Computed values

With r2SCAN+U, we obtain for MoSi₂O₇ (space group Cccm) a calculated band gap Eg of 3.88 eV.
With r²SCAN, we obtain for CaAl₂Te₃S (space group R3m) a calculated band gap Eg of 1.07 eV.